Computed values

[PBE linear response, mean field] Ba₂FeReO₆ (P6₃mc, No. 186), transition: Curie: T_C^MFA (linear response) = 755 K